Computed values

With RPBE on r2SCAN+rVV10 geometries, we obtain for a short-circuited Pt(111)/Hf0.5Zr0.5O2(111)/Pt(111) capacitor with the film in the ferroelectric Pca2_1 phase (6 cation planes thick, ordered alloy, fcc Pt strained to fit the film, abrupt single-domain model, polarization counted from cubic fluorite, with La in place of all the outermost cations and 1/2 O removed for each outermost cation at its top interface, polarized away from the top interface) (remark: not checked against measurements) an out-of-plane electric field in the film (negative if it opposes the polarization) of -6.5 MV/cm.